4H-SiC (P6_3mc), complex of phosphorus on the carbon site and boron on the carbon site, 4H polytype, charge +1, spin 1/2, on the quasi-cubic site of C and the quasi-cubic site of C, about C1 symmetry, nucleus: Si with 4 C at 1.88 to 1.90 Å, 4.76 Å from the atom with the most spin
functional: hybrid DFT (HSE06)
remark: the isotropic part lacks core polarization
principal ²⁹Si hyperfine value (smallest in size): -2.66 MHz
principal ²⁹Si hyperfine value (middle in size): -3.14 MHz
principal ²⁹Si hyperfine value (largest in size): -12.2 MHz

Ru2Al3 (I4/mmm), Pd migration by the vacancy mechanism, starting from Pd on Al's site and a vacancy of Al, whose lowest pair has Pd moved to Ru's site
functional: PBEsol on r2SCAN geometries
remark: the same calculation in r2SCAN missed its lab check; an upper bound
activation energy of diffusion at a fixed vacancy concentration: 0.79 eV

zinc-blende Si0.5Ge0.5 (F-43m), copper on the silicon site, an ordered alloy, charge -1, atom: Ge with 1 Cu at 2.31 Å and 3 Si at 2.37 to 2.41 Å, 2.3 Å from the defect
functional: r2SCAN ΔSCF
remark: such values missed their lab check; the ground state's spin is unsure; one k-point can split like atoms by about 0.3 eV
core-level Ge 2p binding-energy shift (relative to the perfect crystal): -1.00 eV
initial-state part of the Ge 2p shift (relative to the perfect crystal): -0.90 eV
final-state (screening) part of the Ge 2p shift (relative to the perfect crystal): -0.10 eV

reaction SiCH3* → CH3* + Si* on Si-terminated TaSi2(10-12) precovered with 11.8 Si per nm², 1.53 nm² cell
functional: harmonic transition-state theory on r2SCAN+rVV10//rev-vdW-DF2
remark: the same calculation in rev-vdW-DF2 missed its lab check on clean surfaces' barriers; the surface itself rearranges; the barrier may be too high, as the path starts above the reactants' lowest state
log10 of the forward rate constant in s⁻¹ (200 °C): -7.6
log10 of the forward rate constant in s⁻¹ (300 °C): -4.0
log10 of the forward rate constant in s⁻¹ (400 °C): -1.5
log10 of the backward rate constant in s⁻¹ (300 °C, per site at unit coverages): -7.4

BN (F-43m), Si on B's site next to a vacancy of N, in its lowest form at each charge
functional: hybrid DFT (HSE06)
remark: not checked against measurements
lowest principal value of the elastic dipole (positive if it expands the crystal) (charge +2, Fermi level at the valence band top): 3.0 eV
middle principal value of the elastic dipole (positive if it expands the crystal) (charge +2, Fermi level at the valence band top): 17.4 eV
highest principal value of the elastic dipole (positive if it expands the crystal) (charge +2, Fermi level at the valence band top): 17.4 eV

alpha-quartz SiO2 (P3221), Ge on Si's site next to interstitial O, in its lowest form at each charge
functional: DD-r2SCAN
remark: not checked against measurements
lowest principal value of the elastic dipole (positive if it expands the crystal) (charge 0): -0.6 eV
middle principal value of the elastic dipole (positive if it expands the crystal) (charge 0): 2.0 eV
highest principal value of the elastic dipole (positive if it expands the crystal) (charge 0): 11.4 eV

the reaction H2* → 2 H* on Si-terminated CoSi2(111) precovered with 9.9 Cl per nm², 1.12 nm² cell
functional: RPBE//rev-vdW-DF2
remark: the layer has a lower arrangement that the search missed; the barrier may be too high, as the path starts above the reactants' lowest state; the surface itself rearranges; counts from the reactant's rearranged layer; the top may be too high, as its layer is in a higher form than the reactant's; may include a further rebuilding of the surface; DFT didn't follow the whole path
energy of the transition state relative to the gas-phase reactant: 2.07 eV

outward migration of oxygen at the Ni/Si-terminated (010) surface of NiSi, axes b < a < c, the most weakly bound atom of an adsorbed layer of 5.2 O atoms/nm² (3 per cell), with the others left on the surface, from its most stable site 2.15 to 4.3 Å deep to that up to 2.15 Å deep
functional: BEEF-vdW on rescaled rev-vdW-DF2 geometries
remark: not checked against measurements; metastable, as a structure with a displaced host atom lies lower; a whole plane shifted sideways, so it may depend on the slab's size; the saddle leads to a state with a displaced host atom; not the effective barrier, as the route passes a lower minimum that would trap the atom
energy of the saddle point relative to the starting site (without zero-point energy): 0.47 eV

hydroxylated m-ZrO2(-111) slab with 4.5 bridge-bonded OH per nm² of surface, C atom (in C3H9NOZr; bonded to 3 H and C) of the adsorbed product of the step (O)2Zr(NEtMe)2* + H2O → (O)2Zr(NEtMe)(OH)* + HNEtMe (earlier: Zr(NEtMe)4 binds at O-H and loses NEtMe as HNEtMe, then the grafted group loses NEtMe as HNEtMe to another O-H), coverage 0.75 per nm²
functional: PBEsol ΔSCF on r2SCAN+rVV10 geometries
remark: not checked against measurements; the product may have lower forms
core-level C 1s binding-energy shift (relative to C bonded to 3 H and C in gaseous Zr(NEtMe)4): -0.60 eV

gas-phase dissociation SeH(NEt2)⁻ (in loosely held pieces) → Se(NEt2)⁻ + H
functional: ωB97M-V//ωB97X-D3(BJ)
remark: not checked against measurements
dissociation energy at 0 K: 1.76 eV

gas-phase dissociative electron attachment e⁻ + CoCp(PF3) → CoCp + PF3⁻
functional: r2SCAN-D4//ωB97X-D3(BJ)
remark: not checked against measurements
thermochemical threshold energy at 0 K: 2.48 eV

the aqueous cleavage of the Si-H bond of Si-H at a corner of a ten-atom cage cut from silicon and capped with H, as on a (111) face (a cluster model of silicon) by acid hydrolysis with H3O⁺, 3 further explicit waters, etchant at 1 mol/L, direct path with no adduct
functional: ωB97M-V/C-PCM//B3LYP-D4
remark: this method missed its lab check; the change with temperature is unreliable; probably too high, as the hydronium must stay beside the bond
log10 of the Eyring rate per bond in s⁻¹ (80 °C, 1 mol/L of etchant): -17.9
log10 of the Eyring rate per bond in s⁻¹ (160 °C, 1 mol/L of etchant): -14.1

Re diffusion along the Σ3 (112)[1-10] symmetric tilt grain boundary in bcc Mo
functional: DFT (r2SCAN)
remark: this method missed its lab check
segregation energy from its most stable site in bulk Mo (negative if bound): -0.15 eV

ordered Hf0.5Zr0.5O2 (Pc), complex of carbon on the oxygen site and carbon on the oxygen site, polar orthorhombic phase, Hf and Zr in alternate (001) planes, charge -1, spin 1/2, on the O site with 2 Hf and 2 Zr at a mean 2.19 Å and the O site with 2 Hf and 2 Zr at a mean 2.19 Å, about C1 symmetry, nucleus: O with 2 Hf at 2.06 to 2.13 Å and 1 Zr at 2.16 Å, 4.56 Å from the atom with the most spin
functional: PBEsol on HSE06 geometries
remark: this charge is never the stable one
isotropic ¹⁷O hyperfine coupling a: -6.09 MHz
axial ¹⁷O hyperfine coupling b (A∥ = a + 2b): -1.27 MHz
quadrupole coupling eQVzz/h of ¹⁷O: 1.54 MHz
net spin on the atom (in its Voronoi cell): 0.009 electrons

bare, unpassivated (100) TiN, Si atom (in SiH2; bonded to 2 H, and to N of the surface) of the adsorbed product of the step SiH3* → SiH2* + H* (earlier: SiH3(NiPr2) dissociates at its bond to NiPr2), coverage 0.86 per nm²
functional: RPBE ΔSCF on r2SCAN+rVV10 geometries
remark: not checked against measurements; the product may have lower forms
core-level Si 2p3/2 binding-energy shift (relative to Si bonded to 3 H and N in gaseous SiH3(NiPr2), after adding the adsorbate-free surface's work function): -3.27 eV

unpassivated NiAl(110) surface, etch step CH3Cl(g) → CH3 (on 1 Al) + Cl (on 1 Al and 2 Ni) (CH3Cl breaking its C-Cl bond), 0.92 nm² cell
functional: transition-state theory on rev-vdW-DF2//r2SCAN+rVV10
remark: not checked against measurements
log10 of the rate of crossing the barrier in s⁻¹ (from the gas at 1 Torr, per free site, 25 °C): -4.8
log10 of the rate of crossing the barrier in s⁻¹ (from the gas at 1 Torr, per free site, 250 °C): -1.3
log10 of the rate of crossing the barrier in s⁻¹ (from the gas at 1 Torr, per free site, 600 °C): 0.8
log10 of the rate constant of crossing the barrier in s⁻¹ (from the adsorbed state, 25 °C): 0.5
log10 of the rate constant of crossing the barrier in s⁻¹ (from the adsorbed state, 250 °C): 5.9
log10 of the rate constant of crossing the barrier in s⁻¹ (from the adsorbed state, 600 °C): 8.8